Computed values

Crystal, Space group, System, Theory, Remark, Result
TiGe2N4, R-3m, -, HSE06+D3, -, calculated direct gap E_g^dir 2.72 eV; density 5.43 g/cm^3; formation energy with respect to competing phases 82 meV/atom
HgCd3InTe5I, R3c, -, HSE, -, cell volume per atom 37 Å³ per atom
Zn2Ge5N8, Cmc2_1, -, r²SCAN, -, cell volume per atom 12 Å³ per atom
Rb2Li2Mg3H3F7, Immm, -, r²SCAN+rVV10, -, cell volume per atom 12 Å³ per atom
W3Mo, Pm-3n, -, r²SCAN+rVV10, -, net spin moment 0.0 μ_B/atom
Ge2As3P, Pmm2, "temperature: 900, bands: hse06, carriers: holes, doping: 19", strained cells' stresses (r²SCAN+rVV10), -, longitudinal modulus used as AMSET input 69 GPa
ZnGe4Te5, P3m1, -, r²SCAN+rVV10, -, formation energy per atom -0.1 eV/atom
Rb2KAg9Au6, Cmmm, -, r²SCAN, -, net spin moment 0.0 μ_B/atom
Hg5Bi2, R-3m, (11-26) surface, r²SCAN+rVV10, perhaps lowered by a distortion, surface energy 0.4 J/m²
Ca3Si2O4(CN2)3, P-31m, -, PBE0, -, cell volume per atom 14 Å³ per atom
RhGa5, I4/mcm, -, r²SCAN, -, calculated band gap 0.0 eV
ZrCoGe, Pnma, (112) face, r²SCAN, -, vacuum work function 4.1 eV